First-principles data

We ran r2SCAN on a (110) slab of ScPt₂In (Fm3̄m, #225) (terminated by ScPt₂In over ScPt₂In) and found that its surface formation energy is 1.1 J/m2.

We ran r²SCAN+rVV10 on a (0001) slab of YAgTeS (R3̄m, #166) (terminated by Ag over Te) and found that its surface formation energy is 0.6 J/m2.